With r2SCAN+rVV10, we obtain for atomic O adsorbed on hydroxylated monoclinic HfO2(-111), with 2.3 terminal OH, 2.3 bridging OH and 2.3 H2O per nm² (coverage 0.76 per nm²) a shortest O(adsorbate)-Hf(surface) bond length of 2.12 Å and a minimum O_ads–O_surf bond length of 1.48 Å.